Calculated properties

monoclinic HfO2 (P21/c), Lu-W pair (Lu_Hf–W_Hf), charge -1, spin 1, about C1 symmetry; r2SCAN on HSE06 geometries; total spin population on the Hf atoms 0.08 electrons; total spin population on the Lu atoms 0.00 electrons; total spin population on the O atoms 0.45 electrons; total spin population on the W atoms 1.46 electrons
Y,W-codoped polar orthorhombic Hf0.5Zr0.5O2 (Pca2₁) with 6.25% Y and 3.12% W on the cation sites, stress-free, one quasi-random Zr15Hf14Y2WO64 cell, uniform polarization reversal with oxygen crossing the cation planes, through Pbcm; HSE06 on r2SCAN+rVV10 geometries; computed band gap (at the transition state) 3.90 eV
β-Si3N4(0001) with 6.0 NH2 and 6.0 NH per nm², band of the symmetric N-H stretch of NH2 bonded to Hf (the higher in wavenumber of 2 such; one mode per cell) at the reacting site after the step N-HfCl2(NH2)* + NH3 → N-HfCl(NH2)2* + HCl (earlier: HfCl4 binds at N-H and loses Cl as HCl, then NH3 replaces the grafted group's Cl with NH2, releasing HCl), 1.5 nm² cell; r2SCAN+rVV10 (remark: such values missed their lab check in r2SCAN+rVV10; the product may have lower forms); harmonic frequency 3490 cm^-1; anharmonic wavenumber ν̃_anh (Morse approximation) 3331 cm^-1; harmonic wavenumber with deuterium substituted for hydrogen 2524 cm^-1
Si(110), with one H on each top Si atom, etch step H2O2(g) → H2O (near the surface, with no covalent bond to it) + O (on the site's own Si and its neighbour Si), with the surface's Si-Si parted (the first reaction of H2O2 near the Si-Si back bond of (*Si)(*SiH)2SiF), 1.25 nm² cell; transition-state theory on rev-vdW-DF2//r2SCAN+rVV10 (remark: r2SCAN+rVV10 missed its lab check on barriers; a structure isn't fully relaxed; another bond may react more easily); log10 of the forward rate per vacant site (s⁻¹) from the gas at a reactant partial pressure of 1 Torr and 25 °C -1.4; log10 of the forward rate per vacant site (s⁻¹) from the gas at a reactant partial pressure of 1 Torr and 250 °C 0.2; log10 of the forward rate per vacant site (s⁻¹) from the gas at a reactant partial pressure of 1 Torr and 600 °C 1.2; common logarithm of the rate coefficient in s⁻¹ for crossing the barrier from the adsorbed state at 25 °C 5.1; common logarithm of the rate coefficient in s⁻¹ for crossing the barrier from the adsorbed state at 250 °C 8.0